a-InGaZnO4, Ga atom (bonded to 5 O at 1.88 to 2.00 Å), quenched structure 6, no defects by HSE06 on r²SCAN geometries (remark: such values missed their lab check; a learned potential made the glass) → quadrupole coupling C_Q of ⁷¹Ga 17.3 MHz